Simulation summary

According to r²SCAN, molybdenum at the coincidence-lattice interface of copper (111) with the tantalum-terminated (0001) face of WC-type TaN (solute coverage 1 atom per 0.66 nm², 4:3 coincidence cell, 30° rotation, TaN strained -0.6% and -0.6%) (remark: not checked against measurements; an idealized interface, with no sites tried inside the TaN; the host has moments that may be an artifact; the conductor would break within itself first) has a solute free-surface segregation energy, Cu fracture surface vs bulk Cu substitutional site (negative if favourable) of 0.01 eV.